Simulation summary

rhombohedral AlGa3O6 (space group R3, #146), biaxially strained by +1.5% in the (0001) plane / LDA / directional harmonic mean hole mass ⟨1/m_h*⟩⁻¹ 1.562 m₀ / strain energy 6.373 meV per atom / ⟨σ_∥⟩ (tension positive) 7.232 GPa